Computed values

## one Na atom on free-standing monolayer 1H-MoS2 with a vacancy of one Mo and all its six S neighbours
HSE06+rVV10 on r²SCAN+rVV10 geometries results
remark: not checked against measurements; the empty opening is metastable; leaving the opening costs more
barrier to pass through the sheet from where it lands: 0.36 eV

## W/1T-PtSe2 monolayer with one upper-face Se monovacancy (one W atom, no substrate)
rev-vdW-DF2 on r²SCAN+rVV10 geometries results
remark: not checked against measurements; may not be converged; a trap on the path costs more to leave; from below, a trap on the path costs more to leave; assumes that the spin changes freely
barrier to pass through the sheet from where it lands (from above): 2.43 eV
barrier to pass through the sheet from where it lands (from below): 0.00 eV